First-principles data

ordered Ga0.2Al0.8As0.2Sb0.8 (R3m, No. 160) (+3% equibiaxial strain in (0001)) was studied in r2SCAN meta-GGA, where its E_strain equals 18.44 meV/atom and its mean in-plane stress (negative in compression) equals 3.352 GPa.
Within r²SCAN+rVV10, LaScIn2O6 (R-3) (-0.8% uniaxial strain along [11-20]) is found to have an E_strain of 0.547 meV/atom and a longitudinal stress in uniaxial tension (+) or compression (−) of -1.454 GPa.
Within DFT-LDA, Ca4AsSbO (I4mm, No. 107) (+0.8% equibiaxial strain in (100)) is found to have an E_strain of 1.149 meV/atom and a mean in-plane stress (negative in compression) of 0.983 GPa.
Within EAM (force field), CoMo3 intermetallic (Immm, No. 71) (uniaxial strain ε = +0.5% along [001]) is found to have an E_strain of 0.257 meV/atom and a longitudinal stress in uniaxial tension (+) or compression (−) of 1.109 GPa.
Within PET-MAD-S 1.6 (machine-learned potential), ScAlN2 (P4/mmm) (-2.4% biaxial strain in the (001) plane) is found to have an E_strain of 18.57 meV/atom and a mean in-plane stress (negative in compression) of -13.28 GPa.
Within DFT (PBEsol), Li2AlIrO4 (P2/m) (-2% biaxial strain in the (100) plane) is found to have an E_strain of 8.940 meV/atom and a mean in-plane stress (negative in compression) of -8.188 GPa.
Within rigid-ion Morse (force field), gamma-Mg2GeO4 (uniaxial strain ε = +3% along [001]) is found to have an E_strain of 4.794 meV/atom and a longitudinal stress in uniaxial tension (+) or compression (−) of 4.875 GPa.
ordered Sn0.25Ge0.75 (R3m, No. 160) (+0.5% equibiaxial strain in (0001)) was studied in SevenNet-l3i5 (machine-learned potential), where its E_strain equals 0.324 meV/atom and its mean in-plane stress (negative in compression) equals 0.395 GPa.
α-GeSe (Pnma) (-1% biaxial strain in the (001) plane) was studied in r²SCAN+rVV10, where its E_strain equals 0.820 meV/atom and its mean in-plane stress (negative in compression) equals -0.549 GPa.
Within r2SCAN meta-GGA, Al4GaInP2As4 (Cm, No. 8) (+3% biaxial strain parallel to (100), zero out-of-plane strain) is found to have an E_strain of 22.80 meV/atom and a mean in-plane stress (negative in compression) of 4.984 GPa.
CsIF6 (R-3) (+2% biaxial strain in the (10-10) plane, other dimensions held) was studied in r2SCAN meta-GGA, where its E_strain equals 1.415 meV/atom and its mean in-plane stress (negative in compression) equals 0.551 GPa.
Within DFT (PBEsol), In (I4/mmm) (+3% biaxial strain in the (100) plane, other dimensions held) (remark: doubtful) is found to have an E_strain of 13.91 meV/atom.
Within MACE-MPA-0+D3(BJ) (machine-learned potential), barium sulfide (BaS2) (Immm, No. 71) (+1.2% equibiaxial strain in (010)) is found to have an E_strain of 1.477 meV/atom and a mean in-plane stress (negative in compression) of 0.639 GPa.
Within r2SCAN meta-GGA, aluminum nitride (AlN) (Fm-3m, No. 225) (-1.5% equibiaxial strain in (111)) is found to have an E_strain of 9.545 meV/atom and a mean in-plane stress (negative in compression) of -12.42 GPa.
Within DFT (PBEsol), GaSiO3 (P-31m) (+2.25% shear strain between [0001] and [11-20]) is found to have an E_strain of 0.743 meV/atom and a shear stress of 0.925 GPa.
Within Stillinger-Weber (force field), ordered Cd0.5Hg0.25Zn0.25S (R3m, No. 160) (uniaxial strain ε = +1% along [1-100]) is found to have an E_strain of 0.717 meV/atom and a longitudinal stress in uniaxial tension (+) or compression (−) of 0.981 GPa.
zirconium oxide (ZrO2) (Pca21, No. 29) (under +2.4% shear between [001] and [010]) was studied in DFT (PBEsol), where its E_strain equals 1.657 meV/atom and its shear stress equals 1.970 GPa.
BiSeBr (P21/m) (+1.12% shear strain between [010] and [100]) was studied in PBEsol+D3(BJ), where its E_strain equals 0.104 meV/atom and its shear stress equals 0.120 GPa.
wurtzite CdTe (uniaxial strain ε = +1% along [0001]) was studied in CHGNet 0.3.0 (machine-learned potential), where its E_strain equals 0.177 meV/atom and its longitudinal stress in uniaxial tension (+) or compression (−) equals 0.157 GPa.
Within DFT (PBEsol), ordered Cd0.5Zn0.5S (P-4m2, No. 115) (uniaxial strain ε = +0.8% along [001]) is found to have an E_strain of 0.152 meV/atom and a longitudinal stress in uniaxial tension (+) or compression (−) of 0.345 GPa.
Within r²SCAN+rVV10, BSeCl (Amm2, No. 38) (uniaxial strain ε = +2% along [010]) is found to have an E_strain of 0.356 meV/atom and a longitudinal stress in uniaxial tension (+) or compression (−) of 0.302 GPa.
Within BEEF-vdW, aluminum phosphide (AlP) (P42/mnm, No. 136) (+1.5% biaxial strain parallel to (100), zero out-of-plane strain) is found to have an E_strain of 5.432 meV/atom and a mean in-plane stress (negative in compression) of 2.647 GPa.
Within SevenNet-0 (machine-learned potential), Sc2InAlN4 (Cmmm) (-3% biaxial strain in the (100) plane, other dimensions held) is found to have an E_strain of 34.43 meV/atom and a mean in-plane stress (negative in compression) of -17.94 GPa.
rubidium thallium chloride (Rb3TlCl4) (I4/mmm, No. 139) (+1.5% equibiaxial strain in (100)) was studied in r2SCAN meta-GGA, where its E_strain equals 2.162 meV/atom and its mean in-plane stress (negative in compression) equals 0.625 GPa.
Within PET-OMat-S (machine-learned potential), Sc2AsTe (P63/mmc, No. 194) (-2% equibiaxial strain in (0001)) is found to have an E_strain of 6.504 meV/atom and a mean in-plane stress (negative in compression) of -2.258 GPa.
FrKF2 (R-3m) (-3.6% biaxial strain in the (0001) plane) was studied in r²SCAN+SOC, where its E_strain equals 9.263 meV/atom and its mean in-plane stress (negative in compression) equals -1.823 GPa.
Within GFN1-xTB (tight binding), Si5C3Ge2 (I-4m2, No. 119) (+0.8% equibiaxial strain in (001)) is found to have an E_strain of 1.277 meV/atom and a mean in-plane stress (negative in compression) of 1.883 GPa.
Within r2SCAN meta-GGA, TeO2 (C2, No. 5) (+3% biaxial strain parallel to (100), zero out-of-plane strain) is found to have an E_strain of 6.945 meV/atom and a mean in-plane stress (negative in compression) of 2.145 GPa.
Within r2SCAN meta-GGA, ordered Ga0.25Al0.75As0.5Sb0.5 (P3m1, No. 156) (under +3.38% shear between [0001] and [11-20]) is found to have an E_strain of 2.742 meV/atom and a shear stress of 0.996 GPa.
Within PET-MAD-S 1.6+D3(BJ) (machine-learned potential), Nb3Ta3As3Sb2P (C2, No. 5) (-1.5% equibiaxial strain in (001)) is found to have an E_strain of 10.06 meV/atom and a mean in-plane stress (negative in compression) of -6.098 GPa.
MoSTe (Cm) (+1.5% uniaxial strain along [010]) was studied in r²SCAN+D3(BJ), where its E_strain equals 2.311 meV/atom and its longitudinal stress in uniaxial tension (+) or compression (−) equals 2.204 GPa.
MgTiIrGa intermetallic (F-43m, No. 216) (uniaxial strain ε = +1% along [111]) was studied in SevenNet-l3i5 (machine-learned potential), where its E_strain equals 1.035 meV/atom and its longitudinal stress in uniaxial tension (+) or compression (−) equals 2.194 GPa.